Computed values

According to HSE06, tetragonal BaAuAl2Ge in I4mm, tetragonal has a volume of 22.3 Å³ per atom.

At the HSE06 level, tetragonal Ag2CdSiSe4 in I-42m, tetragonal (ε_[001] = -1%, uniaxial) shows a lattice constant a of 5.864 Å, a lattice constant c of 12.04 Å, a density of 5.391 g/cm³, a mean distance to the nearest neighbour of 2.430 Å, a shortest distance from Se to its first shell of neighbours of 2.289 Å and a longest distance from Se to its first shell of neighbours of 2.694 Å.

According to PBEsol, orthorhombic NbRuRhCu in Pmmm, orthorhombic (remark: without LO-TO splitting) has a highest zone-center phonon frequency of 234 cm⁻¹.

According to rev-vdW-DF2, Ta2NbRe in Fm-3m has a density of states within about 0.2 eV of the Fermi level of 0.747 states/eV per atom and a mean Fermi velocity of 6.333 10⁵ m/s.

According to vdW-DF3-opt1, trigonal ZrSnPt3Se10 in P3m1, trigonal has a volume of 22.2 Å³ per atom.

According to LAK, orthorhombic VW2CN2 in Amm2, orthorhombic (remark: doubtful: it includes the strain energy of another functional's geometry) has a formation energy of -0.37 eV per atom.

At the PBEsol level, hexagonal TaRhNi in P63/mmc, hexagonal (remark: doubtful) shows a density of states within about 0.2 eV of the Fermi level of 0.415 states/eV per atom.

According to HSE06, tetragonal Mg4RhAu in P4/mmm, tetragonal has a volume of 17.8 Å³ per atom.

According to mBEEF, monoclinic AgAlSeS in Cc, monoclinic has a formation energy of -0.81 eV per atom.

According to LDA, monoclinic Cs3RbO4 in C2, monoclinic has a volume of 23.3 Å³ per atom.

According to PBEsol, rhombohedral ScHfN2 in R-3m, rhombohedral has a density of states within about 0.2 eV of the Fermi level of 0.224 states/eV per atom, a mean Fermi velocity of 8.712 10⁵ m/s, a shear modulus (Hill average) of 184.8 GPa, a Young's modulus (Hill average) of 443.0 GPa, an elastic constant C11 of 490.7 GPa and an elastic constant C12 of 116.8 GPa.

According to HSE06, rhombohedral NaLaSn2O6 in R3, rhombohedral has a mean electron effective mass of 0.39 electron masses.

At the PBEsol level, tetragonal CdTl2SiSe4 in I-42m, tetragonal (remark: without LO-TO splitting) shows a highest zone-center phonon frequency of 390 cm⁻¹.

At the HSE06 level, Bi4SSe5 in C2/m shows a calculated smallest direct gap of 0.771 eV and a hole mass (harmonic mean over directions) of 0.586 m_e.

According to PET-OMat-S (machine-learned potential), MgHg3RhNi in C2/m has a volume of 20.7 Å³ per atom.

At the PET-OMat-S (machine-learned potential) level, trigonal Mg6Te5S in P31m, trigonal shows a transverse speed of sound in a polycrystal of 1.926 km/s and an elastic Debye temperature of 202.2 K.